Simulation summary

We ran PBEsol on HSE06 geometries on interstitial N in C (Fd-3m) (charge 0, spin 1/2, about C2v symmetry, nucleus: C with 4 C at 1.50 to 1.55 Å, 2.22 Å from the atom with the most spin, mean of 4 alike) and found that its ¹³C Fermi contact term a is 35.2 MHz, its axial component b of the carbon-13 hyperfine tensor (A∥ = a + 2b) is 3.67 MHz and its Voronoi spin population of the atom is 0.032 electrons. We ran HSE on the H–vacancy complex (H$_{i}$–V$_{C}$) in 4H-SiC (4H polytype, charge 0, spin 1/2, on the quasi-cubic site of C, about Cs symmetry, nucleus: C with 4 Si at 1.88 to 1.91 Å, 4.82 Å from the atom with the most spin) and found that its ¹³C Fermi contact term a is 25.8 MHz, its axial component b of the carbon-13 hyperfine tensor (A∥ = a + 2b) is 3.49 MHz, its Voronoi spin population of the atom is 0.041 electrons, its l = 0 projected spin population in the atom's PAW sphere is 0.004 electrons and its p-orbital spin population in the atom's PAW sphere is 0.017 electrons. We ran PBEsol on HSE06 geometries on the C interstitial in monoclinic ZrO$_{2}$ (charge -1, spin 1/2, about C1 symmetry, nucleus: C with 1 O at 1.40 Å and 3 Zr at 2.19 to 2.47 Å, part of the defect and with the most spin) (remark: this charge is never the stable one) and found that its ¹³C Fermi contact term a is 31.4 MHz, its axial component b of the carbon-13 hyperfine tensor (A∥ = a + 2b) is 46.5 MHz and its Voronoi spin population of the atom is 0.504 electrons. When the C–C complex (C$_{Si}$–C$_{Si}$) in low quartz (SiO$_{2}$) (charge +1, spin 1/2, about C1 symmetry, nucleus: C with 3 O at 1.20 to 1.34 Å, part of the defect, 2.62 Å from the atom with the most spin) is calculated with r²SCAN on HSE06 geometries (remark: in a test radical the isotropic part was over 25% off the all-electron value), the ¹³C Fermi contact term a is -0.27 MHz and the axial component b of the carbon-13 hyperfine tensor (A∥ = a + 2b) is 0.90 MHz. We ran DD-PBE0 on HSE06 geometries on the Zn–C complex (Zn$_{Si}$–C$_{Si}$) in diamond cubic Si (charge 0, spin 1, about C3v symmetry, nucleus: C with 3 Si at 1.95 Å and 1 Zn at 2.08 Å, part of the defect, 4.04 Å from the atom with the most spin) and found that its ¹³C Fermi contact term a is -2.70 MHz, its axial component b of the carbon-13 hyperfine tensor (A∥ = a + 2b) is -0.71 MHz and its Voronoi spin population of the atom is 0.016 electrons. When the C–C complex (C$_{Si}$–C$_{N}$) in β-Si$_{3}$N$_{4}$ (charge 0, spin 1/2, on the N site with 3 Si at a mean 1.73 Å, about Cs symmetry, nucleus: C with 1 C at 1.55 Å and 2 Si at 1.86 Å, part of the defect and with the most spin) is calculated with PBEsol on HSE06 geometries, the ¹³C Fermi contact term a is 63.9 MHz, the axial component b of the carbon-13 hyperfine tensor (A∥ = a + 2b) is 63.7 MHz and the Voronoi spin population of the atom is 0.677 electrons.